{"formula": "Na17CdSb6", "sg": "P-62m", "xc": "hybrid DFT (HSE06)", "remark": "doubtful", "maximum local spin moment [Bohr magnetons]": 0.000}
{"formula": "Mo4GaSe4S4", "sg": "Cm", "xc": "DFT-PBE", "maximum local spin moment [Bohr magnetons]": 0.165}
{"formula": "MgV2O6", "sg": "Amm2", "case": "neutral O vacancy (1-fold site), 36-atom cell", "xc": "DFT-PBEsol", "remark": "doubtful", "maximum local spin moment [Bohr magnetons]": 0.800}
{"formula": "Mg3FeF8", "sg": "Cmmm", "xc": "DFT-PBEsol", "maximum local spin moment [Bohr magnetons]": 3.651}
{"formula": "CdCl2-type cobalt chloride", "sg": "R-3m", "case": "freestanding sheet, 1 layer", "xc": "DFT-PBE", "maximum local spin moment [Bohr magnetons]": 2.457}
{"formula": "InGa3Al2N6", "sg": "P3m1", "case": "neutral vacancy on the N sublattice (VN) (site 4 of 6), 36-atom cell", "xc": "PBEsol+D3", "maximum local spin moment [Bohr magnetons]": 0.157}
{"formula": "Cd3Zn3S5Se", "sg": "P3m1", "case": "neutral vacancy on the Zn sublattice (VZn) (next to 3 S and 1 Se), 36-atom cell", "xc": "DFT-PBEsol", "maximum local spin moment [Bohr magnetons]": 0.004}
{"formula": "hexagonal gadolinium oxide", "sg": "P-3m1", "case": "(0001) face, 5.8 Å film", "xc": "DFT-PBEsol", "maximum local spin moment [Bohr magnetons]": 6.877}